First-principles data

| crystal | symmetry | theory | ΔE$_f$ [eV per atom] |
|---|---|---|---|
| MnSc2S4 | Fd-3m | DFT-r2SCAN | -1.9 |